When the (110) surface of LiF (Fm-3m) (7.2 Å film) is calculated with SevenNet-l3i5 (machine-learned potential), the γ_surf is 0.8 J m⁻². Experimentally, LiF (Fm-3m) has a surface energy of 0.34 J/m² (single crystal, solid-vapour).

When 3R-CuInO2 (10-10) (5.7 Å thick film) is calculated with MACE-MPA-0+D3(BJ) (machine-learned potential), the γ_surf is 1.4 J m⁻².

When the (010) facet of AgAu2 intermetallic (Immm, no. 71) (10.2 Å thick film) is calculated with DFT (PBEsol), the average nearest-neighbor distance is 2.845 Å, the geometric slab thickness excluding atomic radii is 8.132 Å and the minimum distance between any two atoms is 2.833 Å.

We ran PW91 on ordered Sc0.5Ga0.5N (11-20) (P3m1, no. 156) (6.7 Å thick film) and found that its ionization energy is 4.5 eV.